Calculated properties

With r²SCAN+rVV10, we obtain for a 2D Ga2S3 monolayer of the α-In2Se3 structure type (at +2% biaxial strain, uniform polarization reversal at fixed lattice, starting with the fourfold metal below and sixfold above, s is the path length over all atoms) (remark: not checked against measurements) a vacuum-to-vacuum electrostatic potential step (top minus bottom, s = 0.31 Å) of -1.48 V, a vacuum-to-vacuum electrostatic potential step (top minus bottom, s = 0.73 Å) of -1.23 V, a vacuum-to-vacuum electrostatic potential step (top minus bottom, s = 1.01 Å) of -0.99 V, a vacuum-to-vacuum electrostatic potential step (top minus bottom, s = 1.34 Å) of -0.71 V, a vacuum-to-vacuum electrostatic potential step (top minus bottom, s = 1.64 Å) of -0.46 V and a vacuum-to-vacuum electrostatic potential step (top minus bottom, s = 2.01 Å) of -0.11 V.